cubic Cu<sub>6</sub>TlO<sub>8</sub>Cl (space group Fm-3m) by DFT-r2SCAN => volume 12.1 Å3/atom
RbZnIF2 (space group Cmcm) by r2SCAN+rVV10 => volume 25.9 Å3/atom
tetragonal Ru<sub>3</sub>Sc<sub>5</sub> (space group P4/mmm) by DFT-r2SCAN => volume 18.9 Å3/atom
monoclinic TaOAt<sub>2</sub> (space group C2/m) by r2SCAN+rVV10 => volume 28.5 Å3/atom
triclinic LaRbGe<sub>2</sub>Cl<sub>8</sub> (space group P-1) by r2SCAN+rVV10 => volume 31.0 Å3/atom
orthorhombic RhLi<sub>3</sub>H<sub>6</sub> (space group Pnma) by DFT-r2SCAN => volume 8.4 Å3/atom
Ag2GaS3 (space group Imm2) by DFT-r2SCAN => volume 21.9 Å3/atom
cubic Pt<sub>17</sub>Co<sub>12</sub> (space group I-43m) by DFT-r2SCAN => volume 13.7 Å3/atom